r2SCAN, from the Fermi surface predicts that BaPdSi (P2<sub>1</sub>3, #198) has an average plasma frequency of 2.26 eV.

r2SCAN, from the Fermi surface predicts that Rh<sub>4</sub>Cd<sub>3</sub>Sn (Im-3m, #229) has an average plasma frequency of 4.60 eV.

PBE, from the Fermi surface predicts that Fe3Ge (Fm-3m) has an average plasma frequency of 4.43 eV.

r2SCAN+rVV10, from the Fermi surface predicts that Y<sub>2</sub>Tl<sub>2</sub>N (P-3m1, #164) has an average plasma frequency of 4.11 eV.

r2SCAN, from the Fermi surface predicts that Na<sub>13</sub>Sn<sub>3</sub>Se<sub>2</sub> (I4/mmm, #139) has an average plasma frequency of 3.56 eV.

r2SCAN+rVV10, from the Fermi surface predicts that Lu3Ni3Pb2 (Cmcm) has an average plasma frequency of 4.06 eV.

r2SCAN, from the Fermi surface predicts that o-MoRuP has an average plasma frequency of 2.16 eV.

r2SCAN, from the Fermi surface predicts that HfCu2Si2 (I4/mmm) has an average plasma frequency of 3.19 eV.

r2SCAN, from the Fermi surface gives CaAg2Si2 (I4/mmm) an average plasma frequency of 5.57 eV.

r2SCAN, from the Fermi surface predicts that Li<sub>2</sub>RuSi (P4/nmm, #129) has an average plasma frequency of 3.24 eV.

r2SCAN+rVV10, from the Fermi surface predicts that Y<sub>6</sub>C<sub>3</sub>I<sub>7</sub> (Cm, #8) has an average plasma frequency of 1.22 eV.

r2SCAN+rVV10, from the Fermi surface gives SrAg2 (Imma) an average plasma frequency of 4.53 eV.

r2SCAN, from the Fermi surface predicts that Ti<sub>2</sub>NiN (Cmcm, #63) has an average plasma frequency of 3.58 eV.

r2SCAN+rVV10, from the Fermi surface gives K<sub>2</sub>NaPtGe<sub>4</sub> (Pmmn, #59) an average plasma frequency of 3.07 eV.

r2SCAN+rVV10, from the Fermi surface gives Ca<sub>2</sub>Pd<sub>2</sub>In (C2/c, #15) an average plasma frequency of 2.89 eV.

r2SCAN, from the Fermi surface gives LiRhPdGe (Pnma, #62) an average plasma frequency of 5.04 eV.